Computed values

At the r²SCAN+rVV10 level, the band of the O-H stretch of OH bonded to Si (2 modes per cell) at the reacting site before the step O-H* + SiMe3(OEt) → O-SiMe2(OEt)* + CH4 on amorphous SiO2 with 4.1 OH per nm² (1.5 nm² cell) (remark: such values missed their lab check in r2SCAN+rVV10; one small patch, and a learned potential made the glass) shows a harmonic vibrational frequency (intensity-weighted average) of 3843 cm-1, a Morse estimate of the anharmonic vibrational wave number of 3657 cm-1 and an ω$_{harm}$ (D in place of H) of 2799 cm-1. At the r²SCAN+rVV10 level, the band of the antisymmetric deformation of CH3 bonded to N (the higher in wavenumber of 2 such; one mode per cell) at the reacting site after the step NMe2* → MeN=CH2* + H* (earlier: NMe2 is adsorbed alone) on bare Ru(0001) (1.0 nm² cell) (remark: such values missed their lab check in r2SCAN+rVV10; the product may have lower forms) shows a harmonic vibrational frequency of 1463 cm-1 and an ω$_{harm}$ (D in place of H) of 1059 cm-1. At the r²SCAN+rVV10 level, the band of the bend of OH bonded to two Hf (the 4th highest in wavenumber of 7 such; one mode per cell) at the reacting site after the step O-HfCl3* + H2O → O-HfCl2(OH)* + HCl (earlier: HfCl4 binds at O-H and loses Cl as HCl) on OH-terminated amorphous HfO$_{2}$ (6.7 OH nm⁻²) (cell area 1.2 nm²) (remark: such values missed their lab check in r2SCAN+rVV10; one small patch, and a learned potential made the glass; the product may have lower forms) shows a harmonic vibrational frequency of 808 cm-1. At the rev-vdW-DF2 level, the band of the skeletal bend at C bonded to three C and N (mixed with the rock of CH3 bonded to C; the highest in wavenumber of 3 such; one mode per cell) at the reacting site before the step O-H* + O-SiH2(NHtBu)* → (O)2SiH2* + tBuNH2 (earlier: SiH2(NHtBu)2 binds at O-H and loses NHtBu as tBuNH2) on amorphous InGaZnO4 with 6.9 OH per nm² (1.2 nm² cell) (remark: such values missed their lab check in r2SCAN+rVV10; one small patch, and a learned potential made the glass) shows a harmonic vibrational frequency of 446 cm-1. According to r²SCAN+rVV10, a gain peak (mostly the antisymmetric N-H stretch of hydrogen-bonded NH2 bonded to Hf and Si) in the infrared difference spectrum (after less before, reacting groups only, field normal to the surface, 20 cm-1 line width) of the step N-H* + HfCl4 → N-HfCl3* + HCl on β-Si$_{3}$N$_{4}$(0001) functionalized with NH$_{2}$ at 6.0/nm² and NH at 6.0/nm² (cell area 1.5 nm²) (remark: such values missed their lab check in r2SCAN+rVV10; the product may have lower forms) has a harmonic vibrational frequency of 3468 cm-1. At the HSE06 at r²SCAN's lattice level, Al$_\text{Si}$-H$_\text{i}$ in 3C-carborundum (3C polytype, charge 0, Cs symmetry, local vibrational mode: the highest of 3, mainly a stretch of C-H) (remark: rough, as the stretch pulls hard on its neighbours) shows a harmonic frequency of 2868 cm-1.